an N dangling bond (backed by two Si) with added H near the interface of SiO2 on Si3N4 (model 2) (distance from interface 2 into the amorphous Si₃N₄: 1.6 Å) was studied in HSE06 (remark: one site in one model; a lower structure may be missing; not checked against measurements), where its energy change on passivation, atoms exchanged with H₂ molecules, Fermi level at midgap of amorphous Si₃N₄ (negative if exothermic) equals -1.54 eV.
Within HISS, C_O with added H near the a-HfO₂/a-InGaZn₄O₇ interface (distance from interface 1 into the amorphous InGaZn₄O₇: 6.2 Å) (remark: one site in one model; includes a wider rearrangement of the stack; an unsure charge correction; not checked against measurements) is found to have an energy change on passivation, atoms exchanged with H₂ molecules, Fermi level at midgap of amorphous InGaZn₄O₇ (negative if exothermic) of -1.77 eV.
S on Si's site with added H near the interface of pseudomorphic Si0.75Ge0.25 on Si(001) (at a depth of 3.3 Å in the Si₀.₇₅Ge₀.₂₅ from interface 1) was studied in HISS (remark: one site in one model; not checked against measurements), where its ΔE(passivation) with H₂ molecules as the source or sink of atoms, for ε_F at midgap in Si₀.₇₅Ge₀.₂₅ (negative values exothermic) equals -0.38 eV.
an As vacancy with added H near the interface of Al₂O₃ on cation-terminated In₀.₅Ga₀.₅As(001) (7.9 Å from interface 1 into the In₀.₅Ga₀.₅As, whose upper (001) face is cation-terminated and abuts Al₂O₃) was studied in r2SCAN (remark: one site in one model; not checked against measurements), where its ΔE(passivation) with H₂ molecules as the source or sink of atoms, for ε_F at midgap in In₀.₅Ga₀.₅As (negative values exothermic) equals -0.15 eV.
a near-interface P–H complex (P on the Si site) in Al₂O₃/Si(001) (top interface Al₂O₃/Si(001), no. 1, 3.2 Å on the Si side) was studied in r2SCAN (remark: one site in one model; includes a wider rearrangement of the stack; the passivant doesn't stay bonded at the defect; not checked against measurements), where its reaction energy ΔE for passivation with a reservoir of H₂ molecules (Fermi level in the middle of the silicon band gap, negative when exothermic) equals 0.67 eV.
C_O with added H near the a-HfO₂/a-InGa₃Zn₂O₈ interface (distance from interface 1 into the amorphous HfO₂: 0.1 Å) was studied in r2SCAN (remark: one site in one model; includes a wider rearrangement of the stack; the passivant doesn't stay bonded at the defect; not checked against measurements), where its energy change on passivation, atoms exchanged with H₂ molecules, Fermi level at midgap of amorphous InGa₃Zn₂O₈ (negative if exothermic) equals -0.92 eV.
Within r2SCAN, O on N's site with added H near the interface of Al2O3 on GaN(0001) (depth 0.9 Å in the GaN, Ga-polar (0001) face against Al₂O₃, interface 1) (remark: one site in one model; not checked against measurements) is found to have a ΔE(passivation) with H₂ molecules as the source or sink of atoms, for ε_F at midgap in GaN (negative values exothermic) of 0.17 eV.
a Se vacancy with added H near the interface of amorphous Al2O3 on monolayer WSe2 (1.6 Å into the monolayer WSe2 from interface 1) was studied in r2SCAN+rVV10 (remark: one site in one model; includes a wider rearrangement of the stack; the passivant doesn't stay bonded at the defect; the defect moves or rebonds away from this site; its depth differs with its charge; not checked against measurements), where its passivation ΔE referenced to molecular H₂, midgap Fermi level of single-layer WSe₂, negative if exothermic equals -0.48 eV.
Within HSE06, an O vacancy with added 2 H near the interface of HfO2/SiO2 on Si(001) (a-SiO₂, 0.1 Å from interface 1 = upper Si(001) surface in contact with SiO₂) (remark: one site in one model; not checked against measurements) is found to have a reaction energy ΔE for passivation with a reservoir of H₂ molecules (Fermi level in the middle of the silicon band gap, negative when exothermic) of -0.09 eV.
Within HSE06, O vacancy with added H near the amorphous HfO₂/amorphous Al₂O₃ interface (distance from interface 1 into the amorphous Al₂O₃: 0.1 Å) (remark: one site in one model; a lower structure may be missing; the passivant doesn't stay bonded at the defect; its depth differs with its charge; not checked against measurements) is found to have an energy change on passivation, atoms exchanged with H₂ molecules, Fermi level at midgap of amorphous HfO₂ (negative if exothermic) of -0.56 eV.
an As vacancy with added H near the interface of Al2O3 on Ga-terminated GaAs(001) (1.7 Å into the GaAs from interface 1, the upper cation-terminated (001) face of GaAs against Al2O3) was studied in r2SCAN (remark: one site in one model; includes a wider rearrangement of the stack; the passivant doesn't stay bonded at the defect; its depth differs with its charge; not checked against measurements), where its ΔE(passivation) with H₂ molecules as the source or sink of atoms, for ε_F at midgap in GaAs (negative values exothermic) equals -0.54 eV.
a Si vacancy with added H near the interface of nitrided SiO2 on 4H-SiC(11-20) (distance 2.2 Å from interface 1 into 4H-SiC) was studied in r2SCAN (remark: one site in one model; the defect moves or rebonds away from this site; includes a wider rearrangement of the stack; not checked against measurements), where its ΔE_rxn of passivation by atom exchange with molecular H₂ (< 0 if exothermic, mid-gap Fermi level in 4H-SiC) equals -1.60 eV.
Within HISS, V_O + 2 H near the m-HfO₂(001)/a-SiO₂ interface (defect depth 2.5 Å from interface 1, host m-HfO₂) (remark: one site in one model; not checked against measurements) is found to have a passivation reaction energy (negative if exothermic) exchanging atoms with H2 molecules (Fermi level at mid-gap of monoclinic HfO2) of -1.38 eV.
Within r2SCAN, C_O with added H near the a-Al₂O₃/a-InGa₃Zn₂O₈ interface (distance from interface 1 into the amorphous InGa₃Zn₂O₈: 1.0 Å) (remark: one site in one model; includes a wider rearrangement of the stack; an unsure charge correction; the passivant doesn't stay bonded at the defect; its depth differs with its charge; not checked against measurements) is found to have an energy change on passivation, atoms exchanged with H₂ molecules, Fermi level at midgap of amorphous InGa₃Zn₂O₈ (negative if exothermic) of -1.55 eV.
Within HSE06, Si on Ga's site with added H near the interface of Si3N4 on the polar faces of GaN (depth 5.9 Å in the GaN, Ga-polar (0001) face against Si₃N₄, interface 1) (remark: one site in one model; the passivant doesn't stay bonded at the defect; not checked against measurements) is found to have a ΔE(passivation) with H₂ molecules as the source or sink of atoms, for ε_F at midgap in GaN (negative values exothermic) of 1.08 eV.
Within HISS, Sn on Ga's site with added H near the interface of amorphous Al2O3 on β-Ga2O3(-201) (2.3 Å on the β-Ga₂O₃ side of interface 1) (remark: one site in one model; its depth differs with its charge; not checked against measurements) is found to have a passivation reaction energy (negative if exothermic) exchanging atoms with H2 molecules (Fermi level at mid-gap of β-Ga2O3) of -0.73 eV.
Within HISS, a Ga vacancy with added H near the interface of amorphous HfO2 on amorphous InGaZnO4 (1.0 Å into the amorphous InGaZnO4 from interface 1) (remark: one site in one model; includes a wider rearrangement of the stack; an unsure charge correction; a broken-symmetry spin state; not checked against measurements) is found to have an energy change on passivation, atoms exchanged with H₂ molecules, Fermi level at midgap of amorphous InGaZnO₄ (negative if exothermic) of -2.74 eV.
Within HSE06, P on Si's site with added H near the interface of SiO2 on Si(001) (model 3) (0.3 Å into the Si from interface 1) (remark: one site in one model; the passivant doesn't stay bonded at the defect; not checked against measurements) is found to have a reaction energy ΔE for passivation with a reservoir of H₂ molecules (Fermi level in the middle of the silicon band gap, negative when exothermic) of -1.13 eV.
Within r2SCAN, near-interface N_O with added H in a-SiO₂/a-InGaZnO₄ (model 2) (distance from interface 2 into the amorphous InGaZnO₄: 3.5 Å) (remark: one site in one model; not checked against measurements) is found to have an energy change on passivation, atoms exchanged with H₂ molecules, Fermi level at midgap of amorphous InGaZnO₄ (negative if exothermic) of -2.08 eV.
Within HISS, the hydrogen–oxygen-vacancy complex in the vicinity of the Si(001)–Si₄O₅N₂ interface (distance from interface 1 into the amorphous Si₄O₅N₂: 4.7 Å) (remark: one site in one model; the defect moves or rebonds away from this site; its rebonding leaves an atom further out short of a bond; not checked against measurements) is found to have a reaction energy ΔE for passivation with a reservoir of H₂ molecules (Fermi level in the middle of the silicon band gap, negative when exothermic) of -1.05 eV.